1. Hf$_6$IrAl$_2$ in P-62m, no. 189: DFT (r2SCAN) V$_{zz}$(Ir) 50.6 ×10²¹ V/m², asymmetry parameter of the electric field gradient at Ir 0.00, abs(C$_Q$) for Ir 999 MHz, maximum iridium nuclear quadrupole resonance (NQR) frequency 499 MHz